First-principles data

SrCaHg2Sn2 (#156)
functional: HSE12s
B0: 43 GPa

Mg2GeSiN4 (#82)
functional: DFT-PBEsol
B0: 167 GPa

Na2PtI2Br4 (#2)
functional: HSE06+D3(BJ)
B0: 18 GPa

Cd4MgHgSe5Te (#8)
functional: DFT-PBEsol
B0: 49 GPa

Ni4PtAl5 (#123)
functional: DFT-PBEsol
B0: 179 GPa

Ta6AgAu3 (Amm2)
functional: DFT-PBEsol
B0: 209 GPa

In2GaAlSb3As (#1)
functional: HISS
B0: 58 GPa

AlInTeS5 (P1)
functional: PET-MAD-S 1.6 (machine-learned potential)
remark: doubtful: this method may have relaxed the cell to another structure than the given one
B0: 14 GPa

NbRhGe (#216)
functional: SevenNet-l3i5+D3(BJ) (machine-learned potential)
B0: 181 GPa

Sc2WB6 (#191)
functional: DFT-PBEsol
B0: 251 GPa

InGa4N5 (#82)
functional: PET-OMAD-S (machine-learned potential)
B0: 168 GPa

Ba2RuAgC (#123)
functional: DFT-PBEsol
B0: 57 GPa

FrRbTiCl6 (#216)
functional: DFT-PBEsol
B0: 12 GPa

BaO (#216)
functional: DFT-r2SCAN
B0: 53 GPa
experiment: BaO (Fm-3m): bulk modulus 74.06 GPa (298 K, isothermal)

Sc4CS3 (#65)
functional: DFT-HSE06
B0: 116 GPa

SrPtSeO6 (#149)
functional: BEEF-vdW
B0: 101 GPa

WIrRh2 (Cmcm)
functional: DFT-PBEsol
B0: 343 GPa

LuCuIn3 (I4mm)
functional: PET-MAD-S 1.6 (machine-learned potential)
B0: 72 GPa

VSn2S6 (#148)
functional: HSE06+D3(BJ)
B0: 46 GPa

BaPd2Al (P63/mmc)
functional: SevenNet-l3i5 (machine-learned potential)
B0: 58 GPa

AgRhS2 (R-3m)
functional: DFT-PBEsol
B0: 104 GPa

YScCS (#187)
functional: PET-OMAD-S (machine-learned potential)
B0: 115 GPa

MgZnRb2F6 (Fm-3m)
functional: PET-MAD-S 1.6 (machine-learned potential)
B0: 76 GPa

SrLaAg2P2 (#164)
functional: DFT-HSE06
B0: 71 GPa

ScTiCo4 (#216)
functional: PET-OMat-S (machine-learned potential)
B0: 124 GPa

CsKPdGe2 (#187)
functional: DFT (LDA)
B0: 22 GPa

Zr4PdAg (#65)
functional: EAM (force field)
remark: doubtful: it relaxed to a cell whose proportions differ from the given one's by over 8%
B0: 121 GPa

ZnNi2Cu3 (#191)
functional: DFT-PBEsol
B0: 153 GPa

Pt2Pd2CoNi3 (#12)
functional: PET-OMat-S (machine-learned potential)
B0: 183 GPa

Hf2MnPd (#225)
functional: PET-OMat-S (machine-learned potential)
B0: 154 GPa

Zr4Te3S (Pm)
functional: DFT-HSE06
B0: 94 GPa

Mo2BGa (P63/mmc)
functional: DFT-PBEsol
B0: 208 GPa